Calculations on one impact of a neutral 15 eV He atom on bare (100) face of W (incident along the normal, on a line that passes 0.70 Å from W at the top and 1.64 Å from W 1.5 Å below the top, slab at 0 K) with r2SCAN molecular dynamics (remark: not checked against measurements; one trajectory, not a mean) yield a kinetic energy of the reflected He of 14.41 eV, a share of its energy that the reflected He keeps of 96.0 %, an exit angle of the reflected He (from the normal) of 65 degrees and a scattering angle of the reflected He (from its incident direction) of 115 degrees.